According to HISS, a Si-centred dangling bond with O₂Si back-bonds near the interface of SiO₂ grown on Si(110) (1.4 Å into the amorphous SiO2 from interface 1, total charge 0, reaction: among the atoms of Si• + H2S, a step that breaks S-H and forms Si-H) (remark: one path at one site in one model; the reactants have a lower arrangement; not checked against measurements) has an E_IS relative to neutral DB + H₂S(g) of 0.70 eV.
At the r²SCAN+rVV10 level, silicon dangling bond backed by one germanium, one oxygen and one silicon atom near the interface of HfO₂/SiO₂ on Si₀.₅Ge₀.₅(001) strained to the silicon lattice (0.7 Å into the Si0.5Ge0.5 from interface 1, the upper (001) face of Si0.5Ge0.5 against SiO2, total charge 0, reaction: among the atoms of Si• + H2S, a step that breaks Ge-Si, Hf-S and S-H and forms Si-H and Si-S) (remark: one path at one site in one model; not checked against measurements) shows an E_IS relative to neutral DB + H₂S(g) of -1.33 eV and a final-state energy relative to the isolated neutral dangling bond and gas-phase H₂S of -1.27 eV.
At the r²SCAN+rVV10 level, a Si dangling bond (backed by two O and one Si) near the interface of SiO2 on Si0.75Ge0.25(110) strained to Si (1.4 Å into the amorphous SiO2 from interface 1, total charge 0, reaction: Si• + H2S → Si-SH + H) (remark: one path at one site in one model; the bonds that change differ from those named; the released atom ends up bonded, not free; may include a change elsewhere in the stack; not checked against measurements) shows an E_IS relative to neutral DB + H₂S(g) of 0.27 eV, a TS energy referenced to the separated reactants, neutral dangling bond and gas-phase H₂S of 0.47 eV and a final-state energy relative to the isolated neutral dangling bond and gas-phase H₂S of -1.07 eV.
According to r²SCAN+rVV10, a Si dangling bond (backed by two N and one O) near the interface of Si4O5N2 on Si(001) (1.9 Å into the amorphous Si4O5N2 from interface 1, total charge 0, reaction: Si• + H2S → Si-SH + H) (remark: one path at one site in one model; not checked against measurements) has an E_IS relative to neutral DB + H₂S(g) of -0.49 eV, a TS energy referenced to the separated reactants, neutral dangling bond and gas-phase H₂S of 0.11 eV and a final-state energy relative to the isolated neutral dangling bond and gas-phase H₂S of 0.06 eV.